Calculated properties

the reaction Si3H8* → SiH3SiH2SiH2* + H* on Ni/Si-terminated NiSi(111) precovered with 2.6 PF3 per nm², 1.16 nm² cell | harmonic transition-state theory on r²SCAN+rVV10//rev-vdW-DF2 (remark: the same calculation in rev-vdW-DF2 missed its lab check on clean surfaces' barriers; an adsorbed state may be short-lived) | log10 kf(200 °C) in s⁻¹: 11.4 | log10 kf(300 °C) in s⁻¹: 11.6 | log10 kf(400 °C) in s⁻¹: 11.8
reaction Cu(hfac)(cod)* → Cu(CF3C(O)CC(CF3)O)(cod)* + H* on Al-terminated θ-CuAl2(001) precovered with 1.6 CH3CH(CH2)CH3 per nm², 1.83 nm² cell, cod: 1,5-cyclooctadiene, hfac: hexafluoroacetylacetonate | harmonic transition-state theory on rev-vdW-DF2 (remark: this method missed its lab check on clean surfaces' barriers; the layer has a lower arrangement that the search missed; the layer rearranges into a lower form than its reference; may be too fast, as any rise to the separated fragments isn't counted) | base-10 logarithm of the reaction probability per incident gas molecule at 300 °C, if not blocked by the layer: 0.0
gaseous CoFCl(tmeda), name: chlorofluoro(tetramethylethylenediamine)cobalt | B2GP-PLYP-D3(BJ)//ωB97X-D3(BJ) (remark: not checked against measurements; spin-contaminated) | AEA to a weakly bound anionic complex of fragments: 0.11 eV | anion VDE (anion is a weakly bound complex of fragments): 2.47 eV
gas-phase ligand exchange (hfac)Ir(CO)2 + CH3OH → Ir(CH3O)(CO)2 + hfacH, Hhfac: hexafluoroacetylacetone (enol), hfac: hexafluoroacetylacetonate | PW6B95-D3(BJ)//ωB97X-D3(BJ) (remark: the same calculation in ωB97M-V missed its lab check on transition metals' reaction enthalpies) | enthalpy change of the reaction at 298 K: 145.1 kJ mol⁻¹
(001) silicon with a nitrided SiO2 dielectric, regular Si-Si bond with added N (charge -1; 1.0 Å into the Si from the interface; nearest its centre are N at 0.5 Å, Si at 1.6 Å and Si at 1.6 Å) in a stack | PBEsol on HSE06 geometries (remark: atoms' shifts narrowly missed their lab check; one small model of the interface) | initial-state Si 2p BE shift due to the defect for the atom with the lower of 2 distinct values 1.6 Å from its center: -0.85 eV | defect-induced initial-state Si 2p binding-energy shift for one atom 1.6 Å from the defect center (higher-valued of 2 site types at that distance): -0.48 eV | defect-induced Si 2p core-level binding-energy shift without final-state effects, for an individual atom 2.4 Å from the defect centre: -0.58 eV | defect-induced N 1s core-level binding-energy shift without final-state effects, for an individual atom 2.6 Å from the defect centre: -1.41 eV | defect-induced O 1s core-level binding-energy shift without final-state effects, for an individual atom 2.8 Å from the defect centre: -0.55 eV | initial-state Si 2p BE shift due to the defect for the atom with the lower of 2 distinct values 3.0 Å from its center: -0.58 eV
ZrSi2 (space group Cmcm), K diffusion via vacancies, substitutional on the Si site, bound to V_Si, lattice parameters c < a < b | DFT (r2SCAN) (remark: not checked against measurements; activation energies built on it missed their lab check) | migration energy along [100]: 1.84 eV | upper bound on Em for in-plane migration in (010): 1.89 eV | upper bound on the migration barrier for three-dimensional diffusion: 3.15 eV | highest transition-state energy among the impurity hops, referenced to the ground-state impurity–vacancy complex: 1.84 eV
Mo (space group Im-3m), freestanding NW (wire axis ∥ [110], D = 0.42 nm), 4 atoms per unit cell | PBEsol on rescaled r²SCAN geometries (remark: this method missed its lab check on elements' work functions) | Φ: 3.67 eV
a single Ag adatom at a B step (with a triangular microfacet) of Au(111) | RPBE | total-energy difference, adatom at the base of the step minus adatom on the terrace: -0.331 eV
GeS2 in non-crystalline form, reaction Ge-S + H2 → Ge-H + H-S of one molecule with one Ge-S bond, for one 2.25 Å Ge–S bond chosen for its low-energy transition state, attacked Ge coordinated by 4 S, leaving S by 2 Ge, Ge–S–Ge angle 104° | r²SCAN+rVV10 (remark: a learned potential made the glass; other bonds change too; includes a lasting rearrangement of the glass) | ZPE-corrected minus uncorrected reaction energy (both measured from the free gas and the empty glass): 0.17 eV
GaAl3P4 (space group P-43m), Ge on Al's site, an ordered alloy | HSE06 + a hydrogenic model with r²SCAN's band mass (remark: this method missed its lab check) | (+/0) donor level above the valence band: 2.16 eV | (+/0) donor level below the conduction band: 0.15 eV
Pt2Al3 (space group P-3m1), free-standing 0.21 nm thick (01-12) film, 3 atomic layers | DFT (r2SCAN) (remark: not checked against measurements) | energy per atom relative to the bulk crystal at 0 K: 1.442 eV atom⁻¹ | excess energy normalized by the nominal surface area at 0 K: 1.53 J/m^2
monoclinic As2Se3, Mn_i | r²SCAN+rVV10 (remark: a lower state may be missing) | no. of unpaired electrons for defect charge +2: 5 | no. of unpaired electrons for defect charge -1: 2 | no. of unpaired electrons for defect charge -2: 3 | m_loc(Mn), q = +2, PAW-sphere projection: 4.36 Bohr magnetons | m_loc(Mn), q = -1, PAW-sphere projection: 3.15 Bohr magnetons | m_loc(Mn), q = -2, PAW-sphere projection: 3.36 Bohr magnetons
α-cristobalite SiO2(101) with a single-silanol density of 4.9 nm⁻², band of the Zr-O stretch of OH bonded to Zr (the lower in wavenumber of 2 such; 2 modes per cell) at the reacting site before the step Zr-O-H* + Hf(NMe2)4 → Zr-O-Hf(NMe2)3* + HNMe2 (earlier: ZrCl4 binds at O-H and loses Cl as HCl, then H2O replaces the grafted group's Cl with OH, releasing HCl (three times)), simulation cell of 1.6 nm² | DFT (PBEsol) | average length of the bonds undergoing the stretching vibration: 2.032 angstrom
diamond (C), Mg_C–Al_C complex, 0 charge state, S = 1/2, symmetry close to Cs | r²SCAN on HSE06 geometries | spin population summed over all Al atoms: 0.03 electrons | spin population summed over all C atoms: 0.96 electrons | spin population summed over all Mg atoms: 0.01 electrons
B-doped Σ11 (332)[1-10] symmetric tilt grain boundary in bcc W, most stable site, solute coverage of 1 atom per 0.94 nm² | DFT (r2SCAN) | smallest B-W spacing around the B solute: 2.16 angstrom | QTAIM charge of the B solute: -1.13 e | Voronoi cell volume of the B solute: 11.3 Å³
Zr2Al2O7 in non-crystalline form, one N2 molecule | rev-vdW-DF2 on r²SCAN+rVV10 geometries (remark: not checked against measurements; a learned potential made the glass; for the intact gas, which may also react with the glass) | median lowest-site insertion energy E_ins (5 cells, free-gas reference, negative = bound): 1.14 eV
non-polar orthorhombic (Pbcn) HfO2 with N on 3.12% of the anion sites and compensating vacancies on 1.56% of the O sites, clamped to the polar phase's (001) plane at -2% biaxial strain, in its own lowest orientation, Hf32O61N2 cell | DFT (PBEsol) (remark: not checked against measurements) | relative energy with respect to the ferroelectric Pca2_1 film: 57.7 meV per formula unit
a-In-Ga-O (cation ratio In:Ga = 1:1), H atom (neighbours Ga at 1.56 Å (which has 3 O); nearest O at 2.77 and 2.84 Å) at an O vacancy holding one H (charge -1; as H on metal; the missing O was bonded to 1 In and 2 Ga; nearest metals Ga at 2.0 Å, Ga at 2.2 Å, In at 2.3 Å, In at 2.8 Å and In at 3.5 Å) | LAK on r²SCAN geometries (remark: such values missed their lab check, which had only other elements; a learned potential made the glass; metals trap two of the electrons, and in HSE06 such forms are almost never as stable as charge +1; includes a lasting rearrangement of the glass) | C_Q (e²qQ/h) of ²H: 0.078 MHz | asymmetry parameter of the nuclear quadrupole interaction: 0.09
RhSi (space group Pnma), Co in solid solution, chemical potentials bounded by the elemental phases or spontaneous vacancy formation, competing compounds not considered | PBEsol on r²SCAN geometries (remark: the same calculation in r2SCAN missed its lab check; this route is in doubt) | activation energy for Rh-vacancy-mediated diffusion at equilibrium under Rh-rich conditions, referenced to the most stable site: 5.81 eV | Si-rich equilibrium activation enthalpy of diffusion via V_Rh, with its most stable site as the zero of energy: 4.04 eV
monoclinic (P21/c) ZrO2 with uncompensated vacancies on 3.12% of the O sites, clamped to the polar phase's (111) plane at +2% biaxial strain, in its own lowest orientation, Zr32O62 cell | DFT-LDA (remark: not checked against measurements) | relative energy with respect to the ferroelectric Pca2_1 film: -9.8 meV per formula unit
gaseous LaCp2Br, name: bromobis(cyclopentadienyl)lanthanum | binary-encounter-Bethe (BEB) theory on G0W0 levels//ωB97X-D3(BJ) (remark: not checked against measurements) | total electron ionization cross section at 70 eV: 34.3 Å² | total electron ionization cross section at 100 eV: 32.7 Å² | total electron ionization cross section at 200 eV: 25.3 Å² | total electron ionization cross section at 500 eV: 14.5 Å² | total electron ionization cross section at 1000 eV: 8.73 Å²
hexagonal La2O3 (space group P-3m1), Bi on La's site, net spin 1 μB at charge -1 and 0 μB at charge -2 | r²SCAN + one-dimensional multiphonon theory with HSE06 coupling (remark: one charge is never the lowest (negative U); the same atoms are lower as another defect; depends on where the coupling is taken; such values missed their lab check badly, and real capture can be far faster) | direct multiphonon-emission cross section for conduction-band electron capture at 300 K, q = -1: 2.1e-16 cm²
post-reactive complex for InF3 + GeH4 → InHF2 + GeH3F (ligand exchange, gas phase), multiplicity: singlet | ωB97M-V//ωB97X-D3(BJ) (remark: not checked against measurements) | H(298 K) − ΣH(free reactants, 298 K): -116.9 kJ mol⁻¹
TaB2 (space group P6/mmm), Ru diffusing interstitially | DFT (r2SCAN) (remark: not checked against measurements; the ideal crystal is unstable in this method) | migration barrier within the (001) plane: 4.01 eV | upper bound on the migration barrier for three-dimensional diffusion: 4.20 eV | solution energy at the highest saddle point, relative to bulk Ru: 10.22 eV | energy of the true interstitial relative to the lowest-energy configuration, in which it occupies a host site: 3.82 eV | migration barrier for purely interstitial diffusion, without occupying a host lattice site: 0.19 eV
F⁻ attack on a Si(OSiH3)F2-OSiH3 cluster representing SiO2 with Si–O bond rupture in aqueous medium, associative pathway, 2 additional explicit waters, etchant concentration 1 mol/L | LC-ωPBE-D3(BJ)/SMD//B3LYP-D4 (remark: this method missed its lab check) | Gibbs free energy of the product complex relative to the separated reactants at 25 °C: -10.3 kJ mol⁻¹
ordered Mg0.125Zn0.875Se (space group F-43m), Na_i, ordered alloy, at the chemical-potential limit that minimizes the defect formation energy, μ_Na = -1.14 eV referenced to the element | r²SCAN with HSE06 band edges (remark: a lower state may be missing; not checked against measurements) | formation energy at the VBM for charge state +1: -0.48 eV | formation energy ΔEf with the Fermi level at the center of the bandgap: 0.77 eV
additional O atom in a-W4N, one simulated sample, most stable site, local environment of W at 1.99, 2.02, 2.08 and 2.11 Å, neglecting zero-point motion | PBEsol on rescaled r²SCAN geometries (remark: not checked against measurements; a site's energy may be too low, if the glass itself settled; a most stable site has a host atom moved to another place, and a lower one may have been missed; a learned potential made the glass) | energy of solution per solute atom at the most favorable site with respect to gas-phase triplet O2: -2.69 eV
Ta(CH3)3Cl2(a) → Ta(CH3)3Cl(a) + Cl(a) on Al-terminated Al3Ta(110) predosed to a coverage of 17.2 H atoms/nm², A = 1.4 nm² | harmonic transition-state theory on optB88-vdW//rev-vdW-DF2 (remark: the same calculation in rev-vdW-DF2 missed its lab check on clean surfaces' barriers; the surface itself rearranges; the layer rearranges into a higher form than its reference, and a lower one may exist; the barrier may be too high, as the path starts above the reactants' lowest state; the search may have missed a lower arrangement of the layer; may include a further rebuilding of the surface; may be too fast, as any rise to the separated fragments isn't counted) | log10 kf(200 °C) in s⁻¹: 4.6 | log10 kf(300 °C) in s⁻¹: 6.1 | log10 kf(400 °C) in s⁻¹: 7.1
diamond cubic Si (space group Fd-3m), Na_i–C_Si complex, total spin moment of 0 μB in the +1 charge state and 1 μB in the 0 charge state | DFT (r2SCAN) (remark: a lower electronic state was found; one charge is never the lowest (negative U); the pair isn't bound at some charges; one vibration describes it poorly; from an extrapolated curve; such values missed their lab check) | Huang–Rhys factor on the q = 0 potential energy surface, starting from the q = +1 structure: 20
2H-AlN, Si_Al–Be_Al complex, charge +1, Cs symmetry, atom: the defect's Si, with 4 N as neighbours | DFT (r2SCAN) | Einstein frequency along the stiffest axis (all other atoms fixed): 552 cm-1 | middle principal Einstein frequency of the atom with the rest of the lattice held fixed: 549 cm-1 | lowest principal Einstein frequency of the atom with the rest of the lattice held fixed: 543 cm-1
4H-SiC(0001) with one OH on every top-layer Si atom, ordered monolayer of the aminosilane C12H29NSi (O-H* + R-SiMe2(NMe2) → O-SiMe2R* + HNMe2, R = octyl), molecules packed at 3.05 per nm², 1 to a cell | rev-vdW-DF2 (remark: this kind of calculation missed its lab check; on the hexagonally stacked one of this polytype's two terraces; such tilts were far too large) | off-normal tilt of the molecular chains: 45 deg
Ta2AlC (space group P63/mmc), V migration by the vacancy mechanism, on Al's site, paired with a vacancy of Al | PBEsol on r²SCAN geometries (remark: not checked against measurements; a lower resting form in this method isn't counted; activation energies built on it missed their lab check) | migration barrier within the (001) plane: 1.10 eV | highest transition-state energy among the impurity hops, referenced to the ground-state impurity–vacancy complex: 1.10 eV